Computed values

[harmonic transition-state theory on rev-vdW-DF2] CH3OH* dissociation into CH3O* + H* on the Rh(111) surface at an acac coverage of 1.3 nm⁻², 1.57 nm² cell, acac: acetylacetonate (remark: this method missed its lab check on clean surfaces' barriers): log10 of the forward rate constant in s⁻¹ at 200 °C = 5.5, log10 of the forward rate constant in s⁻¹ at 300 °C = 6.9, log10 of the forward rate constant in s⁻¹ at 400 °C = 7.8, log10(k_rev/s⁻¹) at 300 °C, per site at unit coverages = 5.8
[harmonic transition-state theory on r2SCAN+rVV10//rev-vdW-DF2] reaction N2H4* → 2 NH2* on Ru(0001) precovered with 3.1 Me-amd per nm², 1.59 nm² cell, Me-amd: N,N'-dimethylacetamidinate (remark: the same calculation in rev-vdW-DF2 missed its lab check on clean surfaces' barriers): log10 of the forward rate constant in s⁻¹ at 200 °C = 7.8, log10 of the forward rate constant in s⁻¹ at 300 °C = 8.7, log10 of the forward rate constant in s⁻¹ at 400 °C = 9.3, log10(k_rev/s⁻¹) at 300 °C, per site at unit coverages = -11.2